| crystal | space group | case | theory | remark | result |
|---|---|---|---|---|---|
| gaseous RuH2F⁻ | - | triplet, anion of: fluorodihydridoruthenium | ωB97X-D3(BJ) | - | vibrational zero-point energy 0.344 eV |
| gaseous ZrMeF2 | - | name: difluoro(methyl)zirconium | binary-encounter-Bethe (BEB) theory on Hartree-Fock orbitals with an ωB97M-V threshold | not checked against measurements; Hartree-Fock's electronic state may differ from DFT's | electron-impact ionisation rate coefficient for Maxwellian electrons at kT = 2 eV 4e-16 m³/s; electron-impact ionisation rate coefficient for Maxwellian electrons at kT = 3 eV 2.3e-15 m³/s; electron-impact ionisation rate coefficient for Maxwellian electrons at kT = 5 eV 1.2e-14 m³/s; electron-impact ionisation rate coefficient for Maxwellian electrons at kT = 10 eV 5.9e-14 m³/s |
| gas-phase protolysis CoCp(CO)2 + CH3OH → Co(CH3O)(CO)2 + CpH | - | - | transition-state theory with Eckart tunneling on ωB97M-V//ωB97X-D3(BJ) | this method missed its lab check on rates; needs a change of spin, so may be far slower | log10 reaction probability per collision (100 °C, triplet channel, high-pressure limit) -18.9; log10 reaction probability per collision (200 °C, triplet channel, high-pressure limit) -15.7; log10 reaction probability per collision (300 °C, triplet channel, high-pressure limit) -13.7; log10 reaction probability per collision (400 °C, triplet channel, high-pressure limit) -12.2 |
| gas-phase dissociative electron attachment e⁻ + C6F14 → n-C3F7⁻ + n-C3F7 | - | parent molecule: perfluorohexane | ωB97M-V//ωB97X-D3(BJ) | not checked against measurements | thermochemical threshold at 0 K 1.61 eV |
| amorphous InGaZnO4 with a low mass density of 4.75 g cm⁻³ | - | O atom (neighbours Ga at 1.82 Å (which has 4 O), Zn at 1.86 Å (3 O), Zn at 1.88 Å (3 O); 3.32 Å from the defect) at an O vacancy (charge 0; the missing O was bonded to 1 In, 1 Ga and 1 Zn; nearest metals In at 1.7 Å, Ga at 1.7 Å, Zn at 2.4 Å, Ga at 3.0 Å and Zn at 3.7 Å) | LAK on r2SCAN geometries | such values missed their lab check; a learned potential made the glass | nuclear quadrupole coupling constant C_Q of ¹⁷O 4.76 MHz; quadrupolar asymmetry 0.14 |
| Cu | Fm-3m | Ti-C pair (Ti on Cu's site and interstitial C), 108-site supercell | PBEsol on rescaled r2SCAN geometries | not checked against measurements | binding energy Eb in the most energetically favorable arrangement identified (positive values indicate attraction) 0.773 eV |
| fluorinated silica glass (SiOF) at 7 at.% F (simulated as Si36F8O68) | - | reaction Si-F + H2O → Si-OH + HF of one molecule with one Si-F bond, lowest obtained in a survey of bonds of the same type | r2SCAN+rVV10 | this method missed its lab check on reaction energies; the glass is a bond-switching model | ΔE_rxn (vs. free molecule + empty glass, by-product removed to the gas phase, negative = favourable) 0.25 eV |
| tetragonal (P42/nmc) HfO2 with Y on 12.5% of the cation sites and compensating vacancies on 3.12% of the O sites, with the dopants filling adjacent cation planes in turn, normal to the polar phase's a axis | - | no external stress, supercell composition Hf28Y4O62 | PBEsol | the same calculation in r2SCAN+rVV10 missed its lab check; the tetragonal cell is distorted, and is tetragonal only on average | εr^S (static, mean) 30.6; lowest eigenvalue of the clamped static dielectric tensor 23.1; intermediate principal low-frequency dielectric constant at constant strain, ionic plus electronic 30.0; largest principal static relative permittivity ε^S 38.7 |